Calculated properties

1. TiPd3Zn2 [P4/mmm]: PET-OMat-S (machine-learned potential) elastic tensor component C44 74.58 GPa, Poisson's ratio (Hill) 0.349, longitudinal sound speed in the polycrystalline material 4.686 km s⁻¹, transverse wave speed c_T in a polycrystalline solid 2.255 km s⁻¹, Debye temperature (elastic) 306.9 K
2. TiNb4C4 [I4/m]: PBEsol compression modulus 242 GPa